Calculated properties

Q: What does HSE06 give for a neutral Mo-on-P antisite in CoMoP2 [P63/mmc] (32-atom cell, from the pure elements) (remark: doubtful: it includes the strain energy of another functional's geometry)?
A: The defect formation enthalpy ΔHf is 3.63 eV.

Q: What does WC give for a neutral vacancy on the antimony sublattice (next to 2 Al and 4 In) in ordered In0.75Al0.25Sb [P-1, No. 2] (32-atom supercell, elemental reference states) (remark: doubtful: it includes the strain energy of another functional's geometry)?
A: The defect formation enthalpy ΔHf is 0.71 eV.

Task: estimate the r²SCAN result for a neutral vacancy on the molybdenum sublattice (site 1 of 3) in ordered W0.125Mo0.875 [R-3m, No. 166] (Mo-rich limit, 32-atom supercell).
Answer: defect formation enthalpy ΔHf 3.15 eV

Task: estimate the WC result for a neutral Ta-on-Al antisite in Ta2Ir2AlSb [Fdd2] (24-atom cell, from the pure elements) (remark: doubtful: it includes the strain energy of another functional's geometry).
Answer: defect formation enthalpy ΔHf 3.01 eV